Computed values

Crystal, Symmetry, Functional, Result
YZr5N6, C2/m, anisotropic Eliashberg theory in r2SCAN, "T_c (anisotropic Eliashberg, r2SCAN) 9.6 K"
Sb2TeSe2, R-3m, r2SCAN+rVV10, mass density 6.07 g cm⁻³; energy above the lowest-energy combination of other phases 47 meV/atom; cohesive energy per atom 2.89 eV per atom
FeHg3S4(011) surface, No. 25, DFT-r2SCAN, surface energy σ 0.27 J/m^2
beryllium diphosphide (BeP2), No. 138, DFT-HSE06, ΔH_f -0.20 eV per atom